{"formula": "N2SbU2", "sg": "P-3m1", "xc": "DFT-PBEsol", "magnetic moment per atom [Bohr magnetons per atom]": 0.57}